DFT results

| compound | case | functional | crystal density [g/cm³] | effective polar optical phonon frequency [cm⁻¹] |
|---|---|---|---|---|
| HfO2 in the polar orthorhombic Pca2_1 structure with Y replacing 6.25% and Ti replacing 3.12% of the cations, charge-balanced by vacancies on 1.56% of the O sites | stress-free, one quasi-random Hf29Y2TiO63 cell | r2SCAN+rVV10 | 9.957 | 299 |